Simulation summary

Within transition-state theory on HSE06-D3(BJ)//r2SCAN+rVV10 (no better than guessing on published processes), the initial uptake of methoxo(methyl)bis(methylcyclopentadienyl)hafnium with no inhibitor on amorphous Si3N4 with 4.3 NH2 and 4.3 NH per nm² versus amorphous SiO2 with 4.1 OH per nm² (precursor at 10 Pa) (remark: r2SCAN+rVV10 missed its lab check on sticking probabilities; first steps on ideal surfaces, not a film's selectivity; one patch of a glass that a learned potential made; the reference surface relaxed to a lower form; the slab has a lower form; this approach missed its lab check on selectivity) is found to have a log10 of the uptake rate on Si3N4 over that on SiO2 (150 °C) of -6.5, a log10 of the uptake rate on Si3N4 over that on SiO2 (250 °C) of -6.6 and a log10 of the uptake rate on Si3N4 over that on SiO2 (350 °C) of -6.0.